Simulation summary

* Sr$_{2}$ScTaO$_{6}$ in C2/c, ε$_{biax}$ = +1.5% in the (001) plane, all other strains zero: PBE0 computed band-gap energy 5.76 eV
* SnGeC$_{2}$ in Cm, ε$_{biax}$ = +1% in the (001) plane, all other strains zero: TASK computed band-gap energy 2.39 eV
* Fe$_{2}$PtPdNi$_{8}$ in P2/m: DFT-PBE electronic DOS in a window of about ±0.4 eV centered on the Fermi energy 1.097 states/eV per atom, spin polarisation near the Fermi level -57.81 %, maximum local spin moment 2.952 μB
* Al2 Ga1 In1 N4 in P3m1, #156: PET-OMat-S+D3(BJ) (machine-learned potential) mean atomic volume 11.9 A^3/atom